## BaPtSb (P-6m2), (10-11) surface
the study of adsorption in BEEF-vdW (on RPBE's structures) results
spread of the adsorption energy of CO over BEEF-vdW's ensemble: 0.18 eV

## Ti2PdCu2 (P4/nmm), (110) surface plane
the study of adsorption in BEEF-vdW (on RPBE's structures) results
spread of the adsorption energy of CO over BEEF-vdW's ensemble: 0.33 eV

## Ta4Ni2C (Fd-3m), (111) surface
the study of adsorption in BEEF-vdW (on RPBE's structures) results
spread of the adsorption energy of CO over BEEF-vdW's ensemble: 0.23 eV

## Pt3Ge (I4/mcm), (101) surface plane
the study of adsorption in BEEF-vdW (on RPBE's structures) results
spread of the adsorption energy of CO over BEEF-vdW's ensemble: 0.18 eV

## NbAu2 (P6/mmm), (10-11) surface plane
the study of adsorption in BEEF-vdW (on RPBE's structures) results
spread of the adsorption energy of CO over BEEF-vdW's ensemble: 0.13 eV

## MgTi4N5 (Immm), (010) surface plane
the study of adsorption in BEEF-vdW (on RPBE's structures) results
spread of the adsorption energy of CO over BEEF-vdW's ensemble: 0.15 eV

## Sr2Nb5O9 (P4/mmm), (001) surface
the study of adsorption in BEEF-vdW (on RPBE's structures) results
spread of the adsorption energy of CO over BEEF-vdW's ensemble: 0.21 eV

## TaNb6Al (Pm-3), (100) surface
the study of adsorption in BEEF-vdW (on RPBE's structures) results
spread of the adsorption energy of CO over BEEF-vdW's ensemble: 0.22 eV

## W5Si3 (I4/mcm), (110) surface
the study of adsorption in BEEF-vdW (on RPBE's structures) results
spread of the adsorption energy of CO over BEEF-vdW's ensemble: 0.11 eV

## NbIr2 (I4_1/amd), (116) surface plane
the study of adsorption in BEEF-vdW (on RPBE's structures) results
spread of the adsorption energy of CO over BEEF-vdW's ensemble: 0.23 eV

## Ba2Nb5O9 (P4/mmm), (001) surface plane
the study of adsorption in BEEF-vdW (on RPBE's structures) results
spread of the adsorption energy of CO over BEEF-vdW's ensemble: 0.14 eV